According to DFT-r2SCAN, tetragonal CrNi$_2$Pd (space group P4/mmm, #123) has a reflectance at 450 nm of 51 %, a reflectance at 550 nm of 59 %, a reflectance at 633 nm of 63 % and a reflectance at 650 nm of 64 %.

According to DFT-r2SCAN, tetragonal LaZnGa$_3$ (space group I4mm, #107) has a reflectance at 450 nm of 61 %, a reflectance at 550 nm of 60 %, a reflectance at 633 nm of 62 % and a reflectance at 650 nm of 61 %.

According to DFT-r2SCAN, monoclinic Hf$_4$In$_5$Al$_2$ (space group P2/m, #10) has a reflectance at 450 nm of 52 %, a reflectance at 550 nm of 55 %, a reflectance at 633 nm of 55 % and a reflectance at 650 nm of 55 %.

At the DFT-r2SCAN level, Ca3Mg2Zn2 (space group C2/m) shows a reflectance at 450 nm of 70 %, a reflectance at 550 nm of 77 %, a reflectance at 633 nm of 80 % and a reflectance at 650 nm of 80 %.